First-principles data

Formula  System  Functional  Remark  Total energy referenced to the bulk rutile structure (space group P42/mnm) [meV per cation]  Relative energy of the corresponding bulk phase (bulk rutile, P42/mnm, taken as zero) [meV per cation]
a free-standing (001) film of 4 cation layers cut from α-PbO2-type (Pbcn) TiO2  indexed on a 4.5 × 5.5 × 4.9 Å cell, bare  PBEsol on r2SCAN+rVV10 geometries  not checked against measurements; these methods wrongly put other TiO2 phases below rutile  430.2  -23.0